formula; case; functional; remark; isotropic ²⁹Si hyperfine parameter A_iso [MHz]; silicon-29 dipolar hyperfine coupling constant (A∥ − A_iso)/2 [MHz]
elemental silicon; complex formed by Ga at a substitutional site and a monovacancy, charge -1, spin 1, about C3v symmetry, nucleus: Si with 4 Si at 2.36 to 2.37 Å, 3.98 Å from the atom with the most spin, mean of 3 alike; r²SCAN on HSE06 geometries; the isotropic part lacks core polarization; -11.5; -1.65